{"formula": "InGaTe2", "sg": "P4/mmm", "case": "neutral Ga vacancy, 32-atom cell", "xc": "r²SCAN", "mean density of states in a window of roughly ±0.4 eV centred on EF [states/eV per atom]": 0.382}
{"formula": "L12 PtNi₃", "sg": "Pm3̄m", "case": "neutral C in an interstitial position (Cᵢ), 32 atoms per supercell", "xc": "r²SCAN", "mean density of states in a window of roughly ±0.4 eV centred on EF [states/eV per atom]": 1.131, "DOS spin polarization near EF [%]": -66.09, "M_tot per cell [μ_B]": 20.6, "highest spin moment of any atom [μ_B]": 0.943}